Calculated properties

- Hf3AgGa2 [P4/mmm]: r²SCAN mean density of states in a window of roughly ±0.2 eV centred on E_F 0.670 states/eV per atom